Ba₂InSn₃ [Cm, no. 8] / r2SCAN / EFG tensor eigenvalue Vzz for In: 1.86 ×10²¹ V/m² / (Vxx − Vyy)/Vzz at the In site: 0.74 / magnitude of the In quadrupole coupling constant: 34.7 MHz / highest-frequency In NQR line: 5.52 MHz
Y₈As₃PTe₃ [R-3m, no. 166] / r²SCAN+rVV10 / EFG tensor eigenvalue Vzz for Te: -2.00 ×10²¹ V/m² / (Vxx − Vyy)/Vzz at the Te site: 0.40
LiYbW₂O₈ [P2/c, no. 13] / r2SCAN / EFG tensor eigenvalue Vzz for Li: 0.095 ×10²¹ V/m² / (Vxx − Vyy)/Vzz at the Li site: 0.79 / magnitude of the Li quadrupole coupling constant: 0.092 MHz / highest-frequency Li NQR line: 0.051 MHz / EFG tensor eigenvalue Vzz for W: 24.4 ×10²¹ V/m² / (Vxx − Vyy)/Vzz at the W site: 0.89
BaTeSe [C2, no. 5] / r²SCAN+rVV10 / EFG tensor eigenvalue Vzz for Te: 88.5 ×10²¹ V/m² / (Vxx − Vyy)/Vzz at the Te site: 0.09 / EFG tensor eigenvalue Vzz for Se: 50.2 ×10²¹ V/m² / (Vxx − Vyy)/Vzz at the Se site: 0.15
C₃₂H₃₂N₂ [P-1, no. 2] / r²SCAN+rVV10 / EFG tensor eigenvalue Vzz for N: -11.4 ×10²¹ V/m² / (Vxx − Vyy)/Vzz at the N site: 0.05 / magnitude of the N quadrupole coupling constant: 5.63 MHz / highest-frequency N NQR line: 4.30 MHz
Y4Te3Se [Cmmm] / r²SCAN+rVV10 / EFG tensor eigenvalue Vzz for Se: 0.93 ×10²¹ V/m² / (Vxx − Vyy)/Vzz at the Se site: 0.99
La₄SbAs₂Se [P2/m, no. 10] / r²SCAN+rVV10 / EFG tensor eigenvalue Vzz for Sb: 1.26 ×10²¹ V/m² / (Vxx − Vyy)/Vzz at the Sb site: 0.59 / magnitude of the Sb quadrupole coupling constant: 16.5 MHz / highest-frequency Sb NQR line: 4.68 MHz / EFG tensor eigenvalue Vzz for Se: -1.63 ×10²¹ V/m² / (Vxx − Vyy)/Vzz at the Se site: 0.15
LaPd₅P₂ [Immm, no. 71] / r2SCAN / EFG tensor eigenvalue Vzz for La: -4.58 ×10²¹ V/m² / (Vxx − Vyy)/Vzz at the La site: 0.53 / magnitude of the La quadrupole coupling constant: 22.8 MHz / highest-frequency La NQR line: 4.75 MHz / EFG tensor eigenvalue Vzz for P: -3.43 ×10²¹ V/m² / (Vxx − Vyy)/Vzz at the P site: 0.94
Mg4In4Sn [I4/mmm] / r2SCAN / EFG tensor eigenvalue Vzz for Mg: 0.07 ×10²¹ V/m² / (Vxx − Vyy)/Vzz at the Mg site: 0.40 / magnitude of the Mg quadrupole coupling constant: 0.324 MHz / highest-frequency Mg NQR line: 0.094 MHz / EFG tensor eigenvalue Vzz for In: 3.87 ×10²¹ V/m² / (Vxx − Vyy)/Vzz at the In site: 0.33
MgCrTiS₄ [Imma, no. 74] / r2SCAN / EFG tensor eigenvalue Vzz for Mg: 0.12 ×10²¹ V/m² / (Vxx − Vyy)/Vzz at the Mg site: 0.61 / magnitude of the Mg quadrupole coupling constant: 0.596 MHz / highest-frequency Mg NQR line: 0.168 MHz / EFG tensor eigenvalue Vzz for Cr: -0.82 ×10²¹ V/m² / (Vxx − Vyy)/Vzz at the Cr site: 0.39
C30H26I2N6Pd [P-1] / r²SCAN+rVV10 / EFG tensor eigenvalue Vzz for I: 54.0 ×10²¹ V/m² / (Vxx − Vyy)/Vzz at the I site: 0.12 / magnitude of the I quadrupole coupling constant: 898 MHz / highest-frequency I NQR line: 269 MHz
BaNbAs [P4/nmm, no. 129] / r²SCAN+rVV10 / EFG tensor eigenvalue Vzz for Ba: -9.88 ×10²¹ V/m² / (Vxx − Vyy)/Vzz at the Ba site: 0.00 / magnitude of the Ba quadrupole coupling constant: 56.4 MHz / highest-frequency Ba NQR line: 28.2 MHz / EFG tensor eigenvalue Vzz for Nb: 3.95 ×10²¹ V/m² / (Vxx − Vyy)/Vzz at the Nb site: 0.00
ScCoIn₅ [P4/mmm, no. 123] / r2SCAN / EFG tensor eigenvalue Vzz for Sc: -0.21 ×10²¹ V/m² / (Vxx − Vyy)/Vzz at the Sc site: 0.00 / magnitude of the Sc quadrupole coupling constant: 1.10 MHz / highest-frequency Sc NQR line: 0.236 MHz / EFG tensor eigenvalue Vzz for Co: 0.62 ×10²¹ V/m² / (Vxx − Vyy)/Vzz at the Co site: 0.00
La₃Cu₂In₇ [Cmmm, no. 65] / r2SCAN / EFG tensor eigenvalue Vzz for Cu: -1.24 ×10²¹ V/m² / (Vxx − Vyy)/Vzz at the Cu site: 0.50 / magnitude of the Cu quadrupole coupling constant: 6.62 MHz / highest-frequency Cu NQR line: 3.44 MHz
BaMg4In2 [P42/mnm] / r2SCAN / EFG tensor eigenvalue Vzz for Ba: -2.38 ×10²¹ V/m² / (Vxx − Vyy)/Vzz at the Ba site: 0.29 / magnitude of the Ba quadrupole coupling constant: 13.6 MHz / highest-frequency Ba NQR line: 6.87 MHz / EFG tensor eigenvalue Vzz for Mg: 0.70 ×10²¹ V/m² / (Vxx − Vyy)/Vzz at the Mg site: 0.39
RbTlSr₂I₆ [R3, no. 146] / r²SCAN+rVV10 / EFG tensor eigenvalue Vzz for Rb: 1.84 ×10²¹ V/m² / (Vxx − Vyy)/Vzz at the Rb site: 0.00 / magnitude of the Rb quadrupole coupling constant: 5.93 MHz / highest-frequency Rb NQR line: 2.97 MHz / EFG tensor eigenvalue Vzz for Tl: 2.61 ×10²¹ V/m² / (Vxx − Vyy)/Vzz at the Tl site: 0.00